{"formula": "MnFeSSe", "case": "sheet, +2.4% uniaxial strain in its plane, at right angles to a shortest lattice vector", "xc": "DFT (LDA)", "remark": "doubtful", "density of states within about 0.2 eV of the Fermi level [states/eV per atom]": 0.716, "spin polarisation near the Fermi level [%]": -27.98, "largest spin moment on one atom [μB]": 2.205}